α-cristobalite SiO₂(101) surface with 4.9 single silanol groups per nm², band of the rock of CH3 bonded to Al (the higher in wavenumber of 2 such; 3 modes per cell) at the reacting site after the step O-SiMe3* + [AlMe2(OiPr)]2 → O-Al2Me3(OiPr)2* + SiMe4 (earlier: SiMe3(NMe2) binds at O-H and loses NMe2 as HNMe2), 1.6 nm² cell; DFT (PBEsol) (remark: not checked against measurements; the product may have lower forms; less sure, as it couples to atoms that were held); IR band intensity per simulation cell (electric field along the surface normal): 96 km/mol